DFT results

With rev-vdW-DF2, we obtain for the band of the Si-H stretch of SiH bonded to three N (9 modes per cell) on β-Si3N4(0001) with 6.0 Si-H and 6.0 NH per nm² (1.5 nm² cell) (remark: such values missed their lab check in r2SCAN+rVV10) an intensity-weighted centroid of the harmonic frequencies of 2152 cm^-1.
Calculations on the GaCl₂ + rearranged OCH₂CF₃⁺ + 2e⁻ channel in the electron ionization of gas-phase GaCl₂(OCH₂CF₃) with ωB97M-V//ωB97X-D3(BJ) (remark: not checked against measurements) yield a minimum energy thermochemically required for the reaction at 0 K of 11.54 eV.